Simulation summary

aqueous Ge(SiH$_{3}$)(OH)$_{2}$-SiH$_{3}$ + H$_{3}$PO$_{4}$ reaction (Ge–Si cleavage, SiGe cluster model), with 3 extra water molecules treated explicitly, 1 mol L⁻¹ etchant, direct pathway involving no adduct; PBE0-D3(BJ)/SMD//B3LYP-D4 (remark: this method missed its lab check; ωB97M-V's barriers for Ge and SiGe are far above those from measured etch rates); Gibbs energy barrier at 25 °C (largest rise from the reactants or any minimum reached first) 149.5 kJ/mol; log10 of the Eyring rate per bond in s⁻¹ (25 °C, 1 mol/L of etchant) -13.4
aqueous cleavage of the Sn-O bond of Sn(OH)3-OIn(OH)2(H2O) (a cluster model of an oxide of In, Ga, Zn or Sn, such as IGZO or ITO) by OH⁻, 3 additional explicit water molecules, 1 M etchant, hydrolysis; LC-ωPBE-D3(BJ)/SMD//B3LYP-D4 (remark: this method missed its lab check; the metal has fewer neighbors than in many solids, so may react far more easily than its film; the metal may hold too few waters; ωB97M-V's barriers on metals are below measured ones; forms with a further bridge, which can be much lower, were left out); Gibbs energy barrier at 25 °C (largest rise from the reactants or any minimum reached first) 39.7 kJ/mol; log10 of the Eyring rate per bond in s⁻¹ (25 °C, 1 mol/L of etchant) 5.8
aqueous cleavage of the Si-Cl bond of Si(OSiH3)3-Cl (a cluster model of SiO2 with leftover Cl) by HF, plus 3 explicit H2O, etchant conc. 1 M, proceeding associatively on a path other than the lowest found; ωB97M-V/C-PCM//B3LYP-D4 (remark: this method missed its lab check); Gibbs energy barrier at 25 °C (largest rise from the reactants or any minimum reached first) 60.6 kJ/mol
aqueous cleavage of the Si-O bond of Si(OH)3-OAs(OH)2 (a cluster model of arsenic-doped oxide) by F⁻, 3 extra explicit H2O, [etchant] = 1 M, associative pathway; LC-ωPBE-D3(BJ)/SMD//B3LYP-D4 (remark: this method missed its lab check); Gibbs energy barrier at 25 °C (largest rise from the reactants or any minimum reached first) 49.4 kJ/mol; log10 of the Eyring rate per bond in s⁻¹ (25 °C, 1 mol/L of etchant) 4.1
Si–C bond-breaking reaction between H2O and the organosilicate low-k model compound Si(OSiH$_{3}$)(OH)$_{2}$-CH$_{3}$ in the aqueous phase, associative pathway in pure water, 3 extra explicit H2O; DLPNO-CCSD(T)/CBS//B3LYP-D4 plus ωB97M-V/SMD solvation (remark: this method missed its lab check; a lower path may exist); Gibbs energy barrier at 25 °C (largest rise from the reactants or any minimum reached first) 211.1 kJ/mol; log10 of the Eyring rate per bond in s⁻¹ (25 °C, in pure water) -24.2
the aqueous oxidation of the Si-H bond of Si(OH)2F-H by peracetic acid, 3 further explicit waters, etchant at 1 mol/L, an alternative to the lowest path found, multistep oxidation; r2SCAN-D4/SMD//B3LYP-D4 (remark: this method missed its lab check); Gibbs energy barrier at 25 °C (largest rise from the reactants or any minimum reached first) 46.1 kJ/mol
aqueous Ge-H bond hydrolysis in GeH$_{2}$(GeH$_{3}$)-H (a Ge model cluster), 3 additional explicit water molecules, pure water, direct pathway without an adduct; r2SCAN-D4/SMD//B3LYP-D4 (remark: this method missed its lab check; ωB97M-V's barriers for Ge and SiGe are far above those from measured etch rates); Gibbs energy barrier at 25 °C (largest rise from the reactants or any minimum reached first) 167.7 kJ/mol; log10 of the Eyring rate per bond in s⁻¹ (25 °C, in pure water) -16.6
Si–Si hydrolysis of Si(SiH$_{3}$)(OH)$_{2}$-SiH$_{3}$ (silicon cluster model, aqueous, NH$_{3}$-assisted), 3 extra explicit H2O, [etchant] = 1 M, associative pathway; r2SCAN-D4/SMD//B3LYP-D4 (remark: this method missed its lab check); Gibbs energy barrier at 25 °C (largest rise from the reactants or any minimum reached first) 43.6 kJ/mol; log10 of the Eyring rate per bond in s⁻¹ (25 °C, 1 mol/L of etchant) 5.2
Si(SiH$_{3}$)F$_{2}$-SiH$_{3}$ + HF$_{2}$⁻ + NH$_{4}$⁺ (aqueous Si–Si cleavage, Si cluster model), 3 additional explicit water molecules, 1 M preassociated etchant, associative pathway; ωB97M-V/SMD//B3LYP-D4 (remark: this method missed its lab check; rough, as its top isn't a saddle; B3LYP-D4 and ωB97M-V disagree, so the saddle may be misplaced); Gibbs energy barrier at 25 °C (largest rise from the reactants or any minimum reached first) 62.9 kJ/mol; log10 of the Eyring rate per bond in s⁻¹ (25 °C, 1 mol/L of preassociated etchant) 1.8
Si-Si scission by HF(aq) (Si model cluster: SiH(SiH$_{3}$)$_{2}$-SiH$_{3}$), plus 3 explicit H2O, etchant conc. 1 M, proceeding associatively on a path other than the lowest found; ωB97M-V/C-PCM//B3LYP-D4 (remark: this method missed its lab check); Gibbs energy barrier at 25 °C (largest rise from the reactants or any minimum reached first) 128.8 kJ/mol
aqueous cleavage of the Si-H bond of Si(SiH3)(CH3)(OH)-H (a cluster model of silicon with carbon) by HF2⁻, 3 extra explicit H2O, [etchant] = 1 M, associative pathway; PBE0-D3(BJ)/SMD//B3LYP-D4 (remark: this method missed its lab check); Gibbs energy barrier at 25 °C (largest rise from the reactants or any minimum reached first) 63.3 kJ/mol; log10 of the Eyring rate per bond in s⁻¹ (25 °C, 1 mol/L of etchant) 1.7
F⁻-induced Ta–N scission under aqueous conditions in the TaO(OH)$_{2}$-NHTaO(OH)$_{2}$ cluster model of an oxidized tantalum nitride surface, pathway with the entering group first bound to the metal, at 1 M etchant with 3 more explicit waters; LC-ωPBE-D3(BJ)/SMD//B3LYP-D4 (remark: this method missed its lab check; the metal has fewer neighbors than in many solids, so may react far more easily than its film; the metal may hold too few waters; ωB97M-V's barriers on metals are below measured ones; forms with a further bridge, which can be much lower, were left out); Gibbs energy barrier at 25 °C (largest rise from the reactants or any minimum reached first) 53.7 kJ/mol; log10 of the Eyring rate per bond in s⁻¹ (25 °C, 1 mol/L of etchant) 3.4
the aqueous cleavage of the Ge-H bond of GeH2(SiH3)-H (a cluster model of SiGe) by OH⁻, 3 further explicit waters, etchant at 1 mol/L, direct path with no adduct; LC-ωPBE-D3(BJ)/SMD//B3LYP-D4 (remark: this method missed its lab check; ωB97M-V's barriers for Ge and SiGe are far above those from measured etch rates); Gibbs energy barrier at 25 °C (largest rise from the reactants or any minimum reached first) 127.3 kJ/mol; log10 of the Eyring rate per bond in s⁻¹ (25 °C, 1 mol/L of etchant) -9.5
the aqueous cleavage of the Ge-Si bond of Ge(SiH3)(OH)2-SiH3 (a cluster model of SiGe) by HF2⁻, no further explicit waters, etchant at 1 mol/L, associative path; r2SCAN-D4/SMD//B3LYP-D4 (remark: this method missed its lab check; with so few waters the separated reactants lie too high, so the etchant seems too reactive; ωB97M-V's barriers for Ge and SiGe are far above those from measured etch rates); Gibbs energy barrier at 25 °C (largest rise from the reactants or any minimum reached first) 117.7 kJ/mol; log10 of the Eyring rate per bond in s⁻¹ (25 °C, 1 mol/L of etchant) -7.8
aqueous-phase Si–F bond scission by water, assisted by HF, in a Si(OSiH$_{3}$)$_{3}$–F cluster representing fluorinated SiO$_{2}$, 3 extra explicit H2O, [etchant] = 1 M, associative pathway; PBE0-D3(BJ)/SMD//B3LYP-D4 (remark: this method missed its lab check); Gibbs energy barrier at 25 °C (largest rise from the reactants or any minimum reached first) 83.4 kJ/mol; log10 of the Eyring rate per bond in s⁻¹ (25 °C, 1 mol/L of etchant) -1.8
the aqueous cleavage of the Si-H bond of Si(SiH3)3-H (a cluster model of silicon) by NH3, 3 further explicit waters, etchant at 1 mol/L, direct path with no adduct; LC-ωPBE-D3(BJ)/SMD//B3LYP-D4 (remark: this method missed its lab check); Gibbs energy barrier at 25 °C (largest rise from the reactants or any minimum reached first) 159.7 kJ/mol; log10 of the Eyring rate per bond in s⁻¹ (25 °C, 1 mol/L of etchant) -15.2
H$_{3}$PO$_{4}$-assisted hydrolysis of the Si–O bond in the SiO$_{2}$ cluster model SiF$_{3}$-OSiH$_{3}$ in aqueous solution, 3 extra explicit H2O, [etchant] = 1 M, associative pathway; r2SCAN-D4/SMD//B3LYP-D4 (remark: this method missed its lab check); Gibbs energy barrier at 25 °C (largest rise from the reactants or any minimum reached first) 46.2 kJ/mol; log10 of the Eyring rate per bond in s⁻¹ (25 °C, 1 mol/L of etchant) 4.7
aqueous cleavage of the Si-O bond of Si(OH)3-OGe(OH)3 (a cluster model of SiGe's oxide) by water (helped by H3PO4), plus 3 explicit H2O, etchant conc. 1 M, proceeding associatively on a path other than the lowest found; LC-ωPBE-D3(BJ)/SMD//B3LYP-D4 (remark: this method missed its lab check); Gibbs energy barrier at 25 °C (largest rise from the reactants or any minimum reached first) 78.0 kJ/mol
acidic Si–C hydrolysis (cluster: Si(OH)$_{3}$-CH$_{3}$, model for: low-k SiCOH, etchant: aq. H$_{3}$O⁺), 3 added explicit waters, c(etchant) = 1 mol/L, direct no-adduct path instead of the lowest path located; LC-ωPBE-D3(BJ)/SMD//B3LYP-D4 (remark: this method missed its lab check; probably too high, as the hydronium must stay beside the bond); Gibbs energy barrier at 25 °C (largest rise from the reactants or any minimum reached first) 188.7 kJ/mol
the aqueous cleavage of the Si-N bond of Si(NHSiH3)3-NH2 (a cluster model of silicon nitride) by HF with H3O⁺, 3 further explicit waters, etchant at 1 mol/L, its parts already together, associative path; LC-ωPBE-D3(BJ)/SMD//B3LYP-D4 (remark: this method missed its lab check; ωB97M-V's Si-N barriers are far below those from measured etch rates); Gibbs energy barrier at 25 °C (largest rise from the reactants or any minimum reached first) 46.2 kJ/mol; log10 of the Eyring rate per bond in s⁻¹ (25 °C, 1 mol/L of preassociated etchant) 4.7
aqueous Ge(OH)$_{3}$-OGeH$_{3}$ + H$_{3}$PO$_{4}$ reaction (Ge–O cleavage, GeO$_{2}$ cluster model), 3 extra explicit H2O, [etchant] = 1 M, associative pathway; r2SCAN-D4/SMD//B3LYP-D4 (remark: this method missed its lab check); Gibbs energy barrier at 25 °C (largest rise from the reactants or any minimum reached first) 28.8 kJ/mol; log10 of the Eyring rate per bond in s⁻¹ (25 °C, 1 mol/L of etchant) 7.7
wet-chemical oxidation of the silicon–germanium bond in Si(GeH$_{3}$)$_{3}$–GeH$_{3}$ (SiGe cluster model) by aqueous peracetic acid, 3 additional explicit water molecules, 1 M etchant, single-step oxidation; PBE0-D3(BJ)/SMD//B3LYP-D4 (remark: this method missed its lab check; ωB97M-V's barriers for Ge and SiGe are far above those from measured etch rates); Gibbs energy barrier at 25 °C (largest rise from the reactants or any minimum reached first) 118.4 kJ/mol; log10 of the Eyring rate per bond in s⁻¹ (25 °C, 1 mol/L of etchant) -7.9
breaking of the silicon-silicon bond in SiF$_{3}$-SiH$_{3}$ (a molecular model of silicon) by the F⁻ ion in water, 3 extra explicit H2O, [etchant] = 1 M, associative pathway; LC-ωPBE-D3(BJ)/SMD//B3LYP-D4 (remark: this method missed its lab check); Gibbs energy barrier at 25 °C (largest rise from the reactants or any minimum reached first) 91.4 kJ/mol; log10 of the Eyring rate per bond in s⁻¹ (25 °C, 1 mol/L of etchant) -3.2
oxidative attack of aqueous H$_{2}$O$_{2}$, accompanied by the H$_{3}$O⁺ ion, on the Ga–P bond of the Ga(OH)$_{2}$(H$_{2}$O)-PH$_{2}$ cluster representing GaP, nonconcerted oxidation, 3 additional explicit H₂O, 1 M preformed etchant complex; ωB97M-V/C-PCM//B3LYP-D4 (remark: this method missed its lab check; probably too high, as this functional overestimates saddles with a long O-O bond; the metal has fewer neighbors than in many solids, so may react far more easily than its film; the metal may hold too few waters; ωB97M-V's barriers on metals are below measured ones); Gibbs energy barrier at 25 °C (largest rise from the reactants or any minimum reached first) 100.4 kJ/mol; log10 of the Eyring rate per bond in s⁻¹ (25 °C, 1 mol/L of preassociated etchant) -4.8
aqueous-phase hydrolysis of the Y-O linkage by water in the Y(OH)$_{2}$(H$_{2}$O)-OY(OH)$_{2}$(H$_{2}$O) cluster representing Y$_{2}$O$_{3}$, 3 extra explicit H2O, pure water, hydrolysis reaction; ωB97M-V/SMD//B3LYP-D4 (remark: this method missed its lab check; rough, as its top isn't a saddle; the metal has fewer neighbors than in many solids, so may react far more easily than its film; the metal may hold too few waters; ωB97M-V's barriers on metals are below measured ones; forms with a further bridge, which can be much lower, were left out); Gibbs energy barrier at 25 °C (largest rise from the reactants or any minimum reached first) 38.9 kJ/mol; log10 of the Eyring rate per bond in s⁻¹ (25 °C, in pure water) 6.0
wet-etch reaction in which aqueous HF$_{2}$⁻ breaks the Si-Si bond of silicon modeled as a Si(SiH$_{3}$)F$_{2}$-SiH$_{3}$ cluster, 3 extra explicit H2O, [etchant] = 1 M, associative pathway; PBE0-D3(BJ)/SMD//B3LYP-D4 (remark: this method missed its lab check); Gibbs energy barrier at 25 °C (largest rise from the reactants or any minimum reached first) 68.1 kJ/mol; log10 of the Eyring rate per bond in s⁻¹ (25 °C, 1 mol/L of etchant) 0.9
aqueous cleavage of the Si-O bond of Si(CH3)2(OSi(CH3)3)-OSi(CH3)3 by acid hydrolysis with H3O⁺, plus 3 explicit H2O, etchant conc. 1 M, proceeding associatively on a path other than the lowest found; PBE0-D3(BJ)/SMD//B3LYP-D4 (remark: this method missed its lab check; probably too high, as the hydronium must stay beside the bond); Gibbs energy barrier at 25 °C (largest rise from the reactants or any minimum reached first) 96.1 kJ/mol
aqueous-phase Ta–O bond scission via O-attack of NH$_{2}$OH on the Ta$_{2}$O$_{5}$ model cluster TaO(OH)$_{2}$-OTaO(OH)$_{2}$, 1 M etchant, 3 extra explicit solvent waters, competing path to the lowest found, bond from metal to incoming group forms first; LC-ωPBE-D3(BJ)/SMD//B3LYP-D4 (remark: this method missed its lab check; the metal has fewer neighbors than in many solids, so may react far more easily than its film; the metal may hold too few waters; ωB97M-V's barriers on metals are below measured ones; forms with a further bridge, which can be much lower, were left out); Gibbs energy barrier at 25 °C (largest rise from the reactants or any minimum reached first) 58.8 kJ/mol
Ge–Ge bond-breaking reaction between water and GeH(GeH$_{3}$)(SiH$_{3}$)-GeH$_{3}$ (a cluster representing SiGe) under aqueous conditions, 3 additional explicit water molecules, pure water, direct pathway without an adduct; PBE0-D3(BJ)/SMD//B3LYP-D4 (remark: this method missed its lab check; a lower path may exist; ωB97M-V's barriers for Ge and SiGe are far above those from measured etch rates); Gibbs energy barrier at 25 °C (largest rise from the reactants or any minimum reached first) 180.3 kJ/mol; log10 of the Eyring rate per bond in s⁻¹ (25 °C, in pure water) -18.8
In-As bond oxidation in an aqueous medium with Br$_{2}$ as the oxidizing agent (InAs represented by an In(OH)$_{2}$(H$_{2}$O)-AsH$_{2}$ cluster), 3 extra explicit H2O, [etchant] = 1 M, multistep oxidation, not the lowest path found; LC-ωPBE-D3(BJ)/SMD//B3LYP-D4 (remark: this method missed its lab check; rough, as a constrained structure stands in for a saddle; the metal has fewer neighbors than in many solids, so may react far more easily than its film; the metal may hold too few waters; ωB97M-V's barriers on metals are below measured ones); Gibbs energy barrier at 25 °C (largest rise from the reactants or any minimum reached first) 13.0 kJ/mol
aqueous Ge(OH)$_{2}$F-OGe(OH)$_{3}$ + HF reaction (Ge–O cleavage, GeO$_{2}$ cluster model), 3 extra explicit H2O, [etchant] = 1 M, associative pathway; ωB97M-V/C-PCM//B3LYP-D4 (remark: this method missed its lab check); Gibbs energy barrier at 25 °C (largest rise from the reactants or any minimum reached first) 24.9 kJ/mol; log10 of the Eyring rate per bond in s⁻¹ (25 °C, 1 mol/L of etchant) 8.4
aqueous cleavage of the Si-H bond of Si(OSiH3)3-H (a cluster model of silicon's native oxide) by water (helped by ethylenediamine), 3 extra explicit H2O, [etchant] = 1 M, associative pathway; ωB97M-V/C-PCM//B3LYP-D4 (remark: this method missed its lab check); Gibbs energy barrier at 25 °C (largest rise from the reactants or any minimum reached first) 66.0 kJ/mol; log10 of the Eyring rate per bond in s⁻¹ (25 °C, 1 mol/L of etchant) 1.2